Calculations on Au<sub>3</sub>SnBiSb in Cmcm with AM05 (remark: doubtful: it includes the strain energy of another functional's geometry) yield an energy of mixing ΔE<sub>mix</sub> (reference states: Au<sub>3</sub>SnSb<sub>2</sub> and Au<sub>3</sub>SnBi<sub>2</sub>, both in space group I4/mmm) of 6.101 meV/atom.